Calculated properties

r2SCAN on r2SCAN+rVV10 geometries predicts that a Zr atom (in Br3Zr; bonded to 3 Br, and to 3 O of the surface) of the adsorbed product of the step O-H* + ZrBr4 → O-ZrBr3* + HBr on hydroxylated monoclinic ZrO2(-111), with 4.5 bridging OH per nm² (coverage 0.75 per nm²) (remark: the product may have lower forms) has a Bader atomic charge q(Zr) in the electronic ground state of 2.43 e, a q$_{Bader}$(Zr) with the core hole (hole charge included) of 2.36 e and a screening electrons gained by the adsorbate with the core hole (Bader count, which overstates charge transfer) of 0.53.